Simulation summary

* La4As3 (I-43d): DFT-PBEsol bulk modulus 69 GPa
* WCu63 (Fm-3m): DFT (r2SCAN) largest atomic moment 0.53 μB
* La2CuGe6(011) surface (Amm2): DFT (r2SCAN) surface energy 0.79 J/m²
* Rb2NiAuO4 (Amm2): DFT (r2SCAN) largest atomic moment 0.71 μB, magnetisation 0.00 T, lead of parallel spins over the best other order -5 meV per magnetic atom
* Nb3B2 (P4/mbm), spin-paired calculation: DFT (r2SCAN) density 7.86 g/cm³, cohesive energy 7.05 eV/atom, states at Fermi level 0.268 per eV per atom [lab value: Nb3B2 (tetragonal, P4/mbm): density 7.95 g/cm³ (theoretical density from lattice)]
* Na2Pb2S3 (P-3m1): r2SCAN+rVV10 net moment 0.00 μB per atom
* Sc2Ni2Cu (Immm): DFT (r2SCAN) energy of formation -0.41 eV per atom
* Rh3AuZn4 (Pmmm), (001) surface: DFT (r2SCAN) (remark: on the RhZn side of (001), O next to Rh and Zn, H to Rh) barrier to splitting adsorbed H2O in r2SCAN 0.79 eV, barrier to splitting gaseous H2O in r2SCAN 0.42 eV, energy of H2O's fragments side by side in r2SCAN -0.36 eV, transition-state energy for splitting H2O in r2SCAN 0.419 eV
* Mn2HfSe6 (P-3m1): r2SCAN+U theoretical band gap 0.00 eV
* paraelectric lithium metaniobate: hybrid DFT (HSE06) theoretical least direct gap 4.05 eV, theoretical band gap with spin-orbit coupling 3.94 eV [lab value: LiNbO3 (R3c): smallest direct gap 3.8 eV (single crystal, optical absorption), optical gap 3.7 eV (298 K)]
* ErSiH (Cmcm): derived from r2SCAN, and from the RPA on the lowest face (on RPBE's orbitals, with r2SCAN's relaxation) Griffith toughness by the RPA 0.615 MPa √m
* SrGa2As2 (P2/m): r2SCAN+rVV10 elongation of the equilibrium shape 1.12, flatness of the equilibrium shape 1.08, share of the equilibrium shape on its main form of face 67 %, mean surface energy of the equilibrium shape 0.62 J/m², formation energy of a 5 nm particle -0.651 eV per atom, sphericity of the equilibrium shape 0.805
* ordered Mg0.5Hg0.5S (P-4m2): the study of doping limits (r2SCAN, against HSE06's band edges) n-type doping limit below the conduction-band bottom -0.25 eV, p-type doping limit above the valence-band top 0.47 eV
* delafossite copper(I) gallium oxide(01-12) surface: DFT (r2SCAN) surface energy 0.86 J/m²
* YScSb (P4/nmm): DFT (r2SCAN) shear modulus 47 GPa, Young's modulus 116 GPa
* PdIn16Ge16Te47 (Cm): r2SCAN+rVV10 volume 31.6 Å³ per atom